When ZnInPO (Pmc2_1) is calculated with HSE06 (remark: doubtful), the computed band gap is 0.44 eV.
We ran HSE06 on NiPdZn10 (Imm2) (+2.25% [010] uniaxial strain) and found that its computed band gap is 0.00 eV.
We ran WC on VNiPd (Pmmn) and found that its computed band gap is 0.00 eV.
When C4H3BrN2 (P2_1/c) (at 6 GPa) is calculated with DD-PBE0, the computed band gap is 4.93 eV.
When ordered Ta0.5Nb0.5Rh3 (P4/mmm) (-4.5% equibiaxial strain in (001)) is calculated with AM05, the computed band gap is 0.00 eV.
We ran r²SCAN+rVV10 on Pb4Sn3S6Se (Cm) (+2% [010] uniaxial strain) and found that its computed band gap is 0.30 eV.
When Si2H2Cl4 (P2_1/c) (+0.5% [001] uniaxial strain) is calculated with LDA, the computed band gap is 4.31 eV.
We ran HSE06 on UCo4Pb (F-43m) and found that its computed band gap is 0.00 eV.
We ran PBEsol on Zr6VCrMn8 (I4/mmm) (remark: doubtful) and found that its computed band gap is 0.00 eV.
We ran r2SCAN on CaAgBi (P6_3/mmc) and found that its computed band gap is 0.00 eV.
We ran HSE06 on Pb2MgSbBi (Cmc2_1) (remark: doubtful: the gap is so narrow that the bands may be crossed or inverted) and found that its computed band gap is 0.14 eV.
When InGa4AlP6 (Pmm2) (+3% strain along [001], no Poisson relaxation) is calculated with B3PW91, the computed band gap is 2.57 eV.